Q: What does RPBE give for N diffusion along the coincidence interface of W(001) with TiN(001) (8:9 surface unit cells, twist angle 45°, in-plane strain in TiN of -0.2% and -0.2%) (remark: the same calculation in r2SCAN missed its lab check; an idealized interface; metastable, as the host can rebuild around the defect)?
A: The energy of the substitutional N above the most stable state of N there is 0.86 eV.